Relaxed structures from a DFT study of interstitial V at the 90° Shockley partial in Si (Fd-3m)

They can include metastable forms and reference structures, such as a clean host or a free molecule. Learned potentials proposed many of the starting structures, and made any amorphous part.

The defect in the dipole's cell (Si576V, charge -1, net moment 2 μB), relaxed in r2SCAN:
577
Lattice="18.8433 -18.9121 -0.0004 21.0148 18.9121 -0.0003 0 0 15.3992" pbc="T T T"
Si 16.454 -12.996 0.041
Si 23.083 -12.994 0.044
Si 18.669 -12.207 0.036
Si 25.254 -12.159 0.039
Si 11.929 -9.856 0.028
Si 7.477 -6.657 0.049
Si 9.706 -5.789 0.045
Si 30.726 3.366 0.043
Si 30.72 5.784 0.036
Si 32.948 6.657 0.041
Si 26.258 9.057 0.002
Si 28.497 9.856 0.03
Si 15.165 12.173 0.03
Si 21.753 12.211 0.036
Si 17.34 13.004 0.036
Si 23.969 12.998 0.046
Si 21.008 -16.154 0.096
Si 16.552 -15.355 0.08
Si 9.697 -3.373 0.067
Si 31.769 -2.858 0.1
Si 5.068 -2.749 0.105
Si 35.355 2.752 0.088
Si 8.649 2.899 0.128
Si 4.34 3.566 0.099
Si 17.24 15.357 0.082
Si 23.871 15.357 0.087
Si 19.418 16.162 0.089
Si 37.943 -0.393 0.166
Si 2.484 0.401 0.184
Si 35.683 0.395 0.209
Si 4.741 -0.393 0.256
Si 31.238 -0.578 0.367
Si 9.093 0.621 0.531
Si 11.361 0.63 1.425
Si 29 -0.582 1.488
Si 15.739 -0.398 1.697
Si 26.354 -5.902 1.849
Si 19.899 -3.552 1.831
Si 26.425 -3.559 1.804
Si 13.148 -3.476 1.825
Si 28.633 -2.872 1.816
Si 15.447 -2.744 1.823
Si 22.136 -2.746 1.821
Si 22.349 -0.395 1.796
Si 17.999 0.392 1.764
Si 24.572 0.431 1.804
Si 18.285 2.741 1.821
Si 24.967 2.767 1.84
Si 11.777 2.913 1.785
Si 20.522 3.547 1.835
Si 27.271 3.478 1.833
Si 13.992 3.597 1.806
Si 14.054 5.937 1.846
Si 15.29 -9.847 1.926
Si 21.944 -9.846 1.919
Si 28.52 -9.795 1.872
Si 17.521 -9.062 1.917
Si 24.138 -9.035 1.911
Si 30.737 -6.785 1.871
Si 17.553 -6.7 1.877
Si 24.156 -6.691 1.873
Si 13.083 -5.858 1.878
Si 19.785 -5.909 1.871
Si 20.633 5.907 1.871
Si 27.338 5.858 1.885
Si 16.26 6.703 1.868
Si 22.865 6.701 1.881
Si 9.687 6.801 1.864
Si 16.281 9.048 1.906
Si 22.899 9.064 1.918
Si 11.905 9.811 1.871
Si 25.132 9.847 1.931
Si 18.477 9.854 1.916
Si 17.693 -16.146 2.012
Si 19.891 -15.353 2.012
Si 13.086 -13.028 1.972
Si 19.785 -12.997 1.967
Si 15.313 -12.218 1.96
Si 21.982 -12.2 1.962
Si 10.814 -9.03 1.954
Si 10.826 -6.625 1.958
Si 32.912 -5.964 1.955
Si 6.32 -5.888 1.979
Si 32.85 -3.628 2.014
Si 6.247 -3.515 2.017
Si 34.985 -2.753 2.015
Si 8.468 -2.649 2.028
Si 31.945 2.643 2.001
Si 5.441 2.768 2.034
Si 34.169 3.51 2
Si 7.568 3.662 2.041
Si 7.508 5.994 1.97
Si 29.598 6.621 1.951
Si 29.611 9.026 1.954
Si 18.439 12.209 1.956
Si 25.108 12.217 1.965
Si 20.638 13.003 1.965
Si 20.533 15.359 2.007
Si 22.731 16.15 2.018
Si 1.41 -0.401 2.1
Si 34.591 -0.409 2.147
Si 39.014 0.406 2.087
Si 5.811 0.421 2.204
Si 32.282 0.287 2.271
Si 8.09 -0.311 2.389
Si 12.373 -0.305 3.421
Si 27.995 0.318 3.471
Si 14.666 0.405 3.597
Si 25.41 -2.734 3.731
Si 12.025 -2.648 3.741
Si 19.059 -0.402 3.706
Si 25.718 -0.389 3.652
Si 21.301 0.409 3.726
Si 14.998 2.749 3.723
Si 17.222 3.536 3.75
Si 10.775 3.761 3.737
Si 18.635 -9.847 3.847
Si 25.224 -9.821 3.84
Si 14.166 -9.053 3.847
Si 20.849 -9.052 3.84
Si 27.417 -9.037 3.793
Si 14.195 -6.672 3.808
Si 20.878 -6.694 3.801
Si 27.416 -6.714 3.776
Si 29.637 -6.042 3.78
Si 16.449 -5.907 3.797
Si 23.091 -5.888 3.795
Si 29.642 -3.738 3.751
Si 16.552 -3.544 3.753
Si 23.195 -3.533 3.758
Si 18.813 -2.756 3.754
Si 28.386 2.655 3.756
Si 21.601 2.758 3.762
Si 23.862 3.553 3.77
Si 17.326 5.893 3.787
Si 23.969 5.914 3.805
Si 10.78 6.066 3.777
Si 12.999 6.743 3.776
Si 19.541 6.697 3.8
Si 26.227 6.673 3.815
Si 13.001 9.063 3.798
Si 19.572 9.056 3.836
Si 15.197 9.841 3.833
Si 21.787 9.851 3.847
Si 21.01 -16.153 3.944
Si 16.551 -15.354 3.929
Si 16.454 -12.994 3.891
Si 23.084 -12.992 3.893
Si 18.669 -12.207 3.886
Si 25.255 -12.155 3.887
Si 11.928 -9.856 3.878
Si 7.476 -6.659 3.899
Si 9.706 -5.791 3.895
Si 9.697 -3.374 3.917
Si 35.352 2.753 3.936
Si 30.724 3.367 3.9
Si 4.342 3.568 3.948
Si 30.716 5.785 3.888
Si 32.946 6.657 3.892
Si 26.256 9.054 3.851
Si 28.496 9.853 3.879
Si 15.163 12.177 3.875
Si 21.754 12.211 3.884
Si 17.339 13.005 3.885
Si 23.971 12.996 3.895
Si 17.239 15.358 3.932
Si 23.873 15.356 3.935
Si 19.417 16.162 3.938
Si 31.771 -2.874 3.957
Si 5.069 -2.749 3.953
Si 37.934 -0.393 4.013
Si 2.489 0.402 4.028
Si 8.649 2.899 3.978
Si 4.744 -0.393 4.102
Si 35.668 0.395 4.056
Si 31.307 -0.593 4.314
Si 9.092 0.62 4.381
Si 29.058 -0.603 5.312
Si 11.36 0.629 5.276
Si 15.735 -0.398 5.551
Si 22.396 -0.387 5.636
Si 17.992 0.393 5.623
Si 24.65 0.412 5.589
Si 11.777 2.912 5.636
Si 28.516 -9.785 5.718
Si 30.732 -6.776 5.717
Si 17.556 -6.696 5.728
Si 24.162 -6.69 5.723
Si 13.084 -5.857 5.729
Si 19.788 -5.904 5.723
Si 26.365 -5.913 5.702
Si 26.431 -3.575 5.662
Si 13.149 -3.476 5.675
Si 19.897 -3.545 5.687
Si 28.646 -2.887 5.653
Si 15.45 -2.745 5.673
Si 22.131 -2.737 5.682
Si 18.284 2.742 5.675
Si 24.971 2.755 5.687
Si 20.52 3.548 5.692
Si 27.274 3.482 5.691
Si 13.992 3.597 5.657
Si 14.054 5.937 5.697
Si 20.632 5.908 5.724
Si 27.338 5.861 5.738
Si 16.261 6.703 5.715
Si 22.864 6.703 5.733
Si 9.684 6.808 5.712
Si 11.901 9.818 5.719
Si 13.09 -13.022 5.822
Si 19.787 -12.995 5.816
Si 15.317 -12.214 5.81
Si 21.984 -12.199 5.811
Si 15.292 -9.843 5.776
Si 21.946 -9.844 5.769
Si 17.523 -9.058 5.767
Si 10.814 -9.029 5.805
Si 24.141 -9.034 5.76
Si 10.827 -6.624 5.808
Si 32.913 -5.974 5.806
Si 6.32 -5.888 5.829
Si 7.508 5.996 5.819
Si 29.598 6.624 5.804
Si 16.282 9.047 5.751
Si 29.61 9.029 5.805
Si 22.898 9.065 5.769
Si 25.133 9.844 5.782
Si 18.478 9.853 5.764
Si 18.441 12.208 5.802
Si 25.108 12.215 5.815
Si 20.64 13.003 5.813
Si 17.697 -16.144 5.859
Si 19.893 -15.351 5.86
Si 32.853 -3.642 5.869
Si 6.247 -3.516 5.866
Si 34.987 -2.756 5.868
Si 8.467 -2.65 5.877
Si 1.417 -0.4 5.941
Si 39.026 0.409 5.925
Si 31.956 2.654 5.86
Si 5.441 2.769 5.883
Si 34.179 3.518 5.852
Si 7.568 3.664 5.89
Si 20.538 15.358 5.854
Si 22.735 16.151 5.865
Si 34.62 -0.408 6.017
Si 5.81 0.422 6.052
Si 8.089 -0.311 6.239
Si 32.33 0.312 6.186
Si 12.37 -0.305 7.273
Si 28.068 0.312 7.34
Si 14.662 0.405 7.45
Si 25.77 -0.392 7.466
Si 27.419 -9.036 7.648
Si 27.419 -6.713 7.633
Si 29.64 -6.036 7.633
Si 16.451 -5.905 7.648
Si 23.096 -5.884 7.644
Si 29.648 -3.73 7.603
Si 16.553 -3.542 7.606
Si 23.204 -3.528 7.61
Si 18.815 -2.755 7.611
Si 25.424 -2.732 7.583
Si 12.025 -2.648 7.591
Si 19.075 -0.403 7.553
Si 21.327 0.406 7.565
Si 14.997 2.749 7.574
Si 28.404 2.658 7.608
Si 21.611 2.758 7.614
Si 17.219 3.539 7.601
Si 23.872 3.555 7.616
Si 10.773 3.762 7.585
Si 17.324 5.896 7.638
Si 10.779 6.068 7.624
Si 12.998 6.746 7.625
Si 13 9.068 7.646
Si 16.459 -12.991 7.74
Si 23.085 -12.991 7.743
Si 18.673 -12.203 7.735
Si 25.256 -12.154 7.737
Si 11.93 -9.851 7.729
Si 18.638 -9.844 7.697
Si 25.225 -9.82 7.69
Si 14.168 -9.051 7.697
Si 20.852 -9.049 7.689
Si 7.475 -6.658 7.749
Si 14.197 -6.67 7.658
Si 20.883 -6.691 7.652
Si 9.706 -5.79 7.745
Si 30.722 5.795 7.74
Si 23.973 5.916 7.654
Si 19.54 6.698 7.651
Si 26.231 6.671 7.671
Si 32.952 6.662 7.743
Si 19.571 9.057 7.686
Si 26.258 9.052 7.704
Si 15.201 9.833 7.68
Si 21.787 9.852 7.698
Si 28.496 9.855 7.73
Si 15.171 12.165 7.721
Si 21.754 12.211 7.734
Si 17.344 13.001 7.733
Si 23.97 12.997 7.744
Si 21.01 -16.152 7.793
Si 16.559 -15.35 7.778
Si 9.696 -3.373 7.766
Si 31.783 -2.88 7.812
Si 5.069 -2.749 7.803
Si 35.364 2.759 7.786
Si 8.648 2.9 7.828
Si 30.737 3.38 7.757
Si 4.342 3.568 7.797
Si 17.25 15.353 7.779
Si 23.873 15.357 7.784
Si 19.426 16.161 7.784
Si 37.969 -0.391 7.855
Si 2.488 0.403 7.875
Si 35.721 0.406 7.9
Si 4.743 -0.392 7.951
Si 31.342 -0.6 8.194
Si 9.089 0.621 8.231
Si 11.357 0.631 9.126
Si 29.085 -0.591 9.226
Si 15.741 -0.397 9.398
Si 24.657 0.438 9.375
Si 26.438 -3.553 9.522
Si 13.148 -3.475 9.524
Si 19.906 -3.549 9.539
Si 28.654 -2.874 9.508
Si 15.447 -2.743 9.523
Si 22.146 -2.745 9.541
Si 22.408 -0.398 9.484
Si 18.002 0.393 9.468
Si 18.287 2.743 9.523
Si 24.991 2.775 9.537
Si 11.775 2.913 9.485
Si 20.524 3.548 9.54
Si 13.99 3.598 9.506
Si 14.052 5.938 9.545
Si 15.295 -9.841 9.626
Si 21.947 -9.843 9.619
Si 28.521 -9.791 9.566
Si 17.525 -9.058 9.617
Si 24.143 -9.031 9.61
Si 30.735 -6.772 9.569
Si 17.558 -6.696 9.578
Si 24.163 -6.686 9.574
Si 13.084 -5.855 9.579
Si 19.789 -5.906 9.573
Si 26.364 -5.897 9.554
Si 27.298 3.472 9.554
Si 20.633 5.908 9.573
Si 27.351 5.856 9.592
Si 16.259 6.705 9.567
Si 22.866 6.702 9.584
Si 9.686 6.804 9.562
Si 16.281 9.049 9.604
Si 22.899 9.065 9.619
Si 11.902 9.822 9.57
Si 25.132 9.847 9.631
Si 18.478 9.854 9.615
Si 17.7 -16.143 9.71
Si 19.896 -15.35 9.71
Si 13.097 -13.017 9.672
Si 19.789 -12.994 9.666
Si 15.322 -12.211 9.66
Si 21.985 -12.197 9.661
Si 10.816 -9.026 9.656
Si 10.828 -6.622 9.658
Si 32.924 -5.987 9.651
Si 6.319 -5.887 9.679
Si 32.878 -3.663 9.709
Si 6.246 -3.515 9.716
Si 35.003 -2.759 9.71
Si 8.467 -2.649 9.727
Si 31.973 2.661 9.71
Si 5.44 2.769 9.733
Si 34.189 3.524 9.701
Si 7.567 3.663 9.74
Si 7.508 5.995 9.668
Si 29.605 6.632 9.656
Si 29.613 9.034 9.656
Si 18.441 12.208 9.654
Si 25.107 12.218 9.665
Si 20.64 13.003 9.664
Si 20.537 15.358 9.706
Si 22.735 16.151 9.716
Si 1.423 -0.399 9.793
Si 34.675 -0.406 9.842
Si 39.036 0.41 9.778
Si 5.807 0.421 9.903
Si 32.417 0.33 10.008
Si 8.086 -0.311 10.089
Si 12.372 -0.304 11.121
Si 25.731 -0.322 11.265
Si 28.097 0.318 11.252
Si 14.665 0.405 11.296
Si 29.668 -3.715 11.446
Si 25.409 -2.725 11.439
Si 12.024 -2.646 11.441
Si 19.082 -0.404 11.397
Si 21.336 0.406 11.411
Si 14.998 2.749 11.422
Si 17.221 3.539 11.45
Si 10.773 3.762 11.436
Si 18.635 -9.848 11.547
Si 25.226 -9.82 11.538
Si 20.848 -9.055 11.539
Si 14.17 -9.049 11.547
Si 27.423 -9.043 11.494
Si 14.197 -6.669 11.508
Si 20.878 -6.7 11.503
Si 27.432 -6.72 11.467
Si 29.645 -6.025 11.487
Si 16.45 -5.905 11.497
Si 23.089 -5.894 11.496
Si 16.55 -3.543 11.453
Si 23.204 -3.543 11.479
Si 18.81 -2.755 11.454
Si 28.426 2.658 11.484
Si 21.616 2.757 11.461
Si 23.876 3.551 11.468
Si 17.325 5.896 11.488
Si 23.977 5.913 11.503
Si 10.779 6.067 11.475
Si 12.998 6.745 11.475
Si 19.54 6.699 11.501
Si 26.232 6.677 11.515
Si 13.001 9.066 11.495
Si 19.571 9.058 11.537
Si 15.2 9.838 11.535
Si 21.787 9.852 11.548
Si 21.009 -16.153 11.645
Si 16.559 -15.352 11.628
Si 16.458 -12.994 11.591
Si 23.084 -12.991 11.593
Si 18.671 -12.206 11.586
Si 25.256 -12.155 11.587
Si 11.933 -9.849 11.579
Si 7.476 -6.656 11.599
Si 9.706 -5.788 11.595
Si 9.696 -3.372 11.616
Si 31.814 -2.891 11.638
Si 35.365 2.755 11.636
Si 30.746 3.387 11.607
Si 4.341 3.568 11.648
Si 30.73 5.799 11.588
Si 32.956 6.666 11.593
Si 26.258 9.057 11.551
Si 28.497 9.857 11.58
Si 15.168 12.171 11.579
Si 21.753 12.212 11.585
Si 17.343 13.002 11.585
Si 23.97 12.998 11.595
Si 17.246 15.353 11.633
Si 23.872 15.358 11.636
Si 19.423 16.161 11.637
Si 5.069 -2.749 11.654
Si 37.971 -0.39 11.707
Si 2.485 0.402 11.731
Si 8.647 2.899 11.678
Si 4.741 -0.392 11.804
Si 35.726 0.403 11.753
Si 31.387 -0.604 11.936
Si 9.09 0.62 12.081
Si 11.359 0.63 12.975
V 26.77 -1.154 13.248
Si 29.255 -0.525 13.206
Si 15.741 -0.398 13.245
Si 22.396 -0.405 13.334
Si 18.002 0.392 13.312
Si 24.621 0.44 13.289
Si 11.776 2.912 13.334
Si 28.52 -9.79 13.418
Si 30.736 -6.777 13.418
Si 17.552 -6.701 13.427
Si 24.154 -6.696 13.424
Si 26.376 -5.961 13.406
Si 13.084 -5.856 13.428
Si 19.782 -5.911 13.421
Si 19.886 -3.555 13.384
Si 26.468 -3.637 13.355
Si 13.149 -3.475 13.374
Si 28.727 -2.875 13.386
Si 15.448 -2.744 13.371
Si 22.112 -2.747 13.377
Si 18.288 2.741 13.37
Si 24.991 2.768 13.387
Si 20.524 3.548 13.386
Si 27.285 3.498 13.389
Si 13.991 3.598 13.355
Si 14.053 5.937 13.395
Si 20.634 5.908 13.421
Si 27.347 5.871 13.436
Si 16.26 6.704 13.417
Si 22.867 6.701 13.432
Si 9.686 6.804 13.412
Si 11.903 9.818 13.419
Si 13.093 -13.027 13.522
Si 19.786 -12.997 13.517
Si 15.317 -12.216 13.51
Si 21.984 -12.201 13.512
Si 15.291 -9.846 13.476
Si 21.945 -9.847 13.469
Si 17.521 -9.062 13.466
Si 10.816 -9.026 13.505
Si 24.142 -9.04 13.461
Si 10.828 -6.622 13.508
Si 32.917 -5.973 13.51
Si 6.319 -5.887 13.529
Si 34.179 3.512 13.549
Si 7.508 5.995 13.519
Si 29.605 6.631 13.503
Si 16.281 9.049 13.456
Si 29.614 9.033 13.505
Si 22.9 9.064 13.468
Si 25.132 9.847 13.48
Si 18.478 9.854 13.466
Si 18.44 12.209 13.506
Si 25.107 12.218 13.515
Si 20.638 13.003 13.515
Si 17.696 -16.145 13.562
Si 19.892 -15.352 13.562
Si 32.857 -3.644 13.572
Si 6.246 -3.515 13.567
Si 34.99 -2.755 13.562
Si 8.467 -2.649 13.578
Si 1.415 -0.4 13.65
Si 39.023 0.407 13.639
Si 31.962 2.644 13.553
Si 5.44 2.769 13.584
Si 7.568 3.663 13.59
Si 20.535 15.359 13.557
Si 22.733 16.151 13.568
Si 34.644 -0.404 13.682
Si 32.367 0.304 13.835
Si 5.807 0.421 13.755
Si 8.087 -0.311 13.94
Si 12.374 -0.304 14.97
Si 27.939 0.329 15.055
Si 14.667 0.405 15.144
Si 19.071 -0.406 15.245
Si 27.419 -9.052 15.349
Si 20.877 -6.697 15.349
Si 27.425 -6.732 15.348
Si 29.641 -6.055 15.338
Si 16.447 -5.908 15.347
Si 23.089 -5.889 15.343
Si 29.652 -3.753 15.341
Si 16.548 -3.545 15.304
Si 23.202 -3.535 15.286
Si 18.806 -2.757 15.305
Si 25.415 -2.714 15.263
Si 12.025 -2.647 15.29
Si 25.645 -0.317 15.291
Si 21.32 0.406 15.255
Si 14.998 2.749 15.272
Si 28.392 2.654 15.297
Si 21.611 2.756 15.307
Si 17.221 3.538 15.298
Si 23.87 3.551 15.312
Si 10.774 3.761 15.285
Si 17.325 5.895 15.337
Si 10.78 6.067 15.325
Si 12.999 6.744 15.324
Si 19.541 6.698 15.349
Si 13.001 9.064 15.345
Si 18.635 -9.848 15.396
Si 25.222 -9.826 15.392
Si 14.166 -9.054 15.396
Si 20.848 -9.054 15.388
Si 14.195 -6.673 15.357
Si 23.975 5.913 15.352
Si 26.23 6.678 15.364
Si 19.571 9.057 15.386
Si 15.199 9.838 15.385
Si 21.787 9.851 15.397
